DFT results

[SevenNet-l3i5+D3(BJ) (machine-learned potential)] Ba2IrZnO6 (Fm-3m), F substituting for O, 1 in 18 (remark: not the ground state): substitution energy = -2.1 eV
[r2SCAN] Ba2Ga4PtZn3 (P-4m2, no. 115), Ni_Pt center, sublattice concentration 1/4: substitution energy = 1.4 eV